Calculated properties

formula; symmetry; theory; bulk modulus [GPa]
K2AsF5; I4mm; PET-MAD-S 1.6 (machine-learned potential); 23
Ag4SrPbO4; C2; MACE-MPA-0 (machine-learned potential); 35
Ta2Mo2CN3; Pmm2; DFT-PBEsol; 360
ordered AlP0.25As0.5Sb0.25; Pmm2; DFT (r2SCAN); 73